Computed values

According to rev-vdW-DF2, monoclinic In2Te2S3 (space group No. 12) (remark: doubtful: the cell and its end members may not have kept one structure) has an E_mix (ref. In2Te5 and In2S5, both C2/m) of -27.03 meV/atom.
At the r²SCAN+D4 level, monoclinic In2Te4S (space group No. 12) (remark: doubtful: it includes the strain energy of another functional's geometry) shows an E_mix (ref. In2Te5 and In2S5, both C2/m) of 110.8 meV/atom.